{"compound": "bare Cu(111) slab", "system": "surface Cu atom (bonded to 2 H and 9 Cu; 0.1 Å above the adsorbate-free surface's top heavy atom) beside the adsorbed product of the step SiH2* → SiH* + H* (earlier: SiH4 dissociates at its bond to H, then the fragment gives H to the face), surface coverage 1.14 nm⁻²", "method": "PBEsol ΔSCF on r2SCAN+rVV10 geometries", "remark": "its lab check passed, but had no case like this; the product may have lower forms", "core-level Cu 2p3/2 binding energy (from the Fermi level, calibrated to one measured line) [eV]": 932.87, "core-level Cu 2p3/2 binding-energy shift (relative to the substrate's own line) [eV]": 0.06}